Calculations on the reaction Si2H6(g) → SiH3* + SiH3* (dissociative adsorption) at the two atoms of one dimer (bare Si and bare Si) on otherwise H-covered Si(001)-2×1, with one Sb atom in the nearest like top site that isn't bonded to the site (no H on Sb, 2.36 nm² cell) with r2SCAN+rVV10 yield a Si-Si distance at the transition state (a bond that the reaction forms, shorter of two) of 2.56 Å, a Si-Si distance at the transition state (a bond that the reaction forms, longer of two) of 2.91 Å, a d(Si–Si) at the TS (bond cleaved) of 2.43 angstrom and a minimum possible magnitude of the imaginary frequency at the saddle point of 215 cm⁻¹.
Calculations on a zero-bias (short-circuit) FE-ZrO2(001) (Pca2_1) capacitor with two VO2-terminated SrVO3(001) contacts (8 cation planes thick, cubic perovskite SrVO3 strained to fit the film, abrupt single-domain model, polarization counted from cubic fluorite, at the interface that the polarization points away from) with r2SCAN+rVV10 (remark: not checked against measurements; the electrode is strained by up to 6.3%; an electrode reconstructed) yield an interlayer spacing between the last cation layer of the film and the first electrode layer of 2.57 angstrom, a first-layer buckling of the electrode of 2.01 angstrom, a QTAIM charge per unit area on the closer half of the electrode of 2.18 e/nm², a mean Bader charge on the outermost oxygen atoms of the film of -1.29 e and a maximum O–cation rumpling at the film's termination (positive for O outward) of 1.36 angstrom.
Calculations on the etch step (*Si)2(*SiH)SiF + HF(g) → (*Si)(*SiH)SiF2 + *SiH (HF breaking the Si-Si back bond) on Si(100)-(2×1) slab fully H-capped at the dimers, one H per dimer atom (A = 1.18 nm² per surface cell) with transition-state theory on r2SCAN+rVV10 (remark: this method missed its lab check on barriers) yield a log10 of the reaction rate per free site (s⁻¹) from the gas at 1 Torr and 25 °C of -15.4, a log10 of the reaction rate per free site (s⁻¹) from the gas at 1 Torr and 250 °C of -7.5, a log10 of the reaction rate per free site (s⁻¹) from the gas at 1 Torr and 600 °C of -3.1, a log10 of the surface reaction rate constant in s⁻¹ at 25 °C, from the adsorbed state of -11.7, a log10 of the surface reaction rate constant in s⁻¹ at 250 °C, from the adsorbed state of -1.4 and a log10 of the surface reaction rate constant in s⁻¹ at 600 °C, from the adsorbed state of 4.1.
Calculations on Si–N bond cleavage by aqueous OH⁻ in the silicon nitride cluster model SiH(OH)2-NHSiH3 (associative pathway, 3 additional explicit waters, etchant concentration 1 mol/L) with LC-ωPBE-D3(BJ)/SMD//B3LYP-D4 (remark: this method missed its lab check; the change with temperature is unreliable; ωB97M-V's Si-N barriers are far below those from measured etch rates) yield a log10(k_Eyring/s⁻¹) per bond at 80 °C with 1 mol/L etchant of 4.3.